- cobalt monosilicide/germanium(100) stack: r2SCAN meta-GGA energy per unit interface area 1.73 J/m^2
- platinum silicide/silicon(110) stack, with In segregation: r2SCAN meta-GGA energy per unit interface area 0.723 J/m^2
- Ti₂AlC/InAlP₂(001) stack: r2SCAN meta-GGA energy per unit interface area -0.250 J/m^2
- Ru₂Si/gallium antimonide (100) stack: r2SCAN meta-GGA energy per unit interface area 1.20 J/m^2
- YSb on SiGe(110): r2SCAN meta-GGA energy per unit interface area 0.833 J/m^2
- hafnium diboride/AlGaAs₂(001) stack: r2SCAN meta-GGA energy per unit interface area 1.62 J/m^2
- antimony/germanium(110) stack: r2SCAN meta-GGA energy per unit interface area 0.443 J/m^2
- Er₃Si₅/Ga₂AsSb(110) stack: r2SCAN meta-GGA energy per unit interface area 0.111 J/m^2
- Y₅Si₃/silicon(100) stack: r2SCAN meta-GGA energy per unit interface area 0.468 J/m^2
- Na on AlGaAs2(110): r2SCAN meta-GGA energy per unit interface area -0.523 J/m^2
- Ru₂Si/zinc telluride (110) stack: r2SCAN meta-GGA energy per unit interface area 1.42 J/m^2
- osmium/gallium arsenide (100) stack: r2SCAN meta-GGA energy per unit interface area 2.04 J/m^2
- scandium arsenide/Ga₂AsP(001) stack: r2SCAN meta-GGA energy per unit interface area 0.913 J/m^2
- lutetium monosilicide/silicon(110) stack: r2SCAN meta-GGA energy per unit interface area 0.901 J/m^2
- barium monogermanide/germanium(110) stack: r2SCAN meta-GGA energy per unit interface area 0.370 J/m^2
- ScSi on InAlP2(001): r2SCAN meta-GGA energy per unit interface area -0.00832 J/m^2